DFT results

crystal  symmetry  system  method  remark  result
Sn2GeAs4  #11  -  DFT (PBE)  -  energy of formation 0.16 eV per atom
InSc2BN4  #8  -  SevenNet-0 (machine-learned potential)  -  energy of formation -0.87 eV per atom
ScTaSb2Cl2  #10  P = 8 GPa  DFT-LDA  -  density of states within about 0.2 eV of the Fermi level 0.516 states/eV per atom
Sb2Se2Te  -  sheet, +0.75% biaxial strain in its plane  r2SCAN meta-GGA  doubtful  ionization potential 5.62 eV